We ran PET-OMat-S+D3(BJ) (machine-learned potential) on an ultrathin sheet of ordered HfS₁.₅Se₀.₅ (uniaxially strained in-plane by +3%, normal to a shortest lattice vector) and found that its frequency of the lowest Γ-point optical mode (negative values denote imaginary frequencies) is 47.93 cm^-1. We ran PBEsol on CuS [P4₂/mmc] and found that its frequency of the lowest Γ-point optical mode (negative values denote imaginary frequencies) is 124.3 cm^-1. We ran SevenNet-0+D3(BJ) (machine-learned potential) on ScGaAl₂O₆ [Cm] and found that its frequency of the lowest Γ-point optical mode (negative values denote imaginary frequencies) is 20.96 cm^-1. We ran PET-OMat-S (machine-learned potential) on ordered Hf₀.₁₂₅Zr₀.₈₇₅N [I4/mmm] and found that its frequency of the lowest Γ-point optical mode (negative values denote imaginary frequencies) is 120.3 cm^-1. When In₂GaP₃ [Imm2] is calculated with PET-OMAD-S (machine-learned potential), the frequency of the lowest Γ-point optical mode (negative values denote imaginary frequencies) is 64.64 cm^-1. When SnSi₅C₆ [Cm] is calculated with PET-OMAD-S (machine-learned potential), the frequency of the lowest Γ-point optical mode (negative values denote imaginary frequencies) is 129.0 cm^-1. We ran PBE+D3(BJ) on HfTe₂ [P3̄m1] and found that its frequency of the lowest Γ-point optical mode (negative values denote imaginary frequencies) is 104.1 cm^-1. When ordered Ge₀.₂₅Si₀.₇₅ [R3m] ((0001) in-plane biaxial strain of -1.5%) is calculated with PBE, the frequency of the lowest Γ-point optical mode (negative values denote imaginary frequencies) is 93.70 cm^-1. When an ultrathin sheet of HfSeO (biaxial strain ε∥ = +1%) is calculated with PBE, the frequency of the lowest Γ-point optical mode (negative values denote imaginary frequencies) is 122.6 cm^-1. When Cd₄ZnHgSe₂Te₄ [P3m1] is calculated with PET-OMAD-S (machine-learned potential), the frequency of the lowest Γ-point optical mode (negative values denote imaginary frequencies) is 16.16 cm^-1. We ran PET-MAD-S 1.6+D3(BJ) (machine-learned potential) on CuAu-ordered Al₀.₅Ga₀.₅N ((001) in-plane biaxial strain of -2%) and found that its frequency of the lowest Γ-point optical mode (negative values denote imaginary frequencies) is 258.0 cm^-1. We ran PET-OMat-S (machine-learned potential) on Pt₂CoIrSi₈ [R3m] and found that its frequency of the lowest Γ-point optical mode (negative values denote imaginary frequencies) is 31.33 cm^-1. We ran r²SCAN+rVV10 on NaAgSe [P4/nmm] and found that its frequency of the lowest Γ-point optical mode (negative values denote imaginary frequencies) is 52.70 cm^-1. When Cd₃Hg₃Se₂Te₄ [P3m1] is calculated with Stillinger-Weber (force field), the frequency of the lowest Γ-point optical mode (negative values denote imaginary frequencies) is 22.73 cm^-1. We ran LDA on Al₅InSb₆ [P31m] ((0001) in-plane biaxial strain of -1%) and found that its frequency of the lowest Γ-point optical mode (negative values denote imaginary frequencies) is 40.39 cm^-1. We ran PBE on Hf₂WSiO₈ [I4̄m2] and found that its frequency of the lowest Γ-point optical mode (negative values denote imaginary frequencies) is -77.53 cm^-1. When Hg5Se2Te3 [Cm] is calculated with MACE-MPA-0+D3(BJ) (machine-learned potential), the frequency of the lowest Γ-point optical mode (negative values denote imaginary frequencies) is 20.34 cm^-1. Experiment gives unstrained AlN (P63mc) a refractive index of 2.15 (at 413.3 nm). Experiment gives unstrained AlN (zinc blende, F-43m) an electronic permittivity of 4.2. When 3C-AlN ((110) in-plane biaxial strain of -1.6%) is calculated with PBE, the frequency of the lowest Γ-point optical mode (negative values denote imaginary frequencies) is 652.5 cm^-1, the relative permittivity εr (electronic contribution, averaged over directions) is 4.577 and the directionally averaged long-wavelength refractive index is 2.139. When 1T-PdTe₂ (at a pressure of 1.5 GPa) is calculated with PET-MAD-S 1.6 (machine-learned potential), the frequency of the lowest Γ-point optical mode (negative values denote imaginary frequencies) is 76.24 cm^-1. We ran PBEsol on HfZrN2 [P4/mmm] (at 6 GPa) and found that its frequency of the lowest Γ-point optical mode (negative values denote imaginary frequencies) is 181.6 cm^-1. When cubic CsHgCl₃ [Pm3̄m] is calculated with PBE, the frequency of the lowest Γ-point optical mode (negative values denote imaginary frequencies) is 35.13 cm^-1. We ran SevenNet-l3i5 (machine-learned potential) on NbWO5 [I4mm] and found that its frequency of the lowest Γ-point optical mode (negative values denote imaginary frequencies) is -210.1 cm^-1. When ordered Zr₀.₅Ti₀.₅Ir₂ [F4̄3m] is calculated with PET-OMAD-S (machine-learned potential), the frequency of the lowest Γ-point optical mode (negative values denote imaginary frequencies) is -104.2 cm^-1. When MgNb₂O₆ [P4₂/mnm] is calculated with PBEsol, the frequency of the lowest Γ-point optical mode (negative values denote imaginary frequencies) is -90.26 cm^-1, the relative permittivity εr (electronic contribution, averaged over directions) is 5.958, the directionally averaged long-wavelength refractive index is 2.441 and the Δn (ne − no) is 0.104.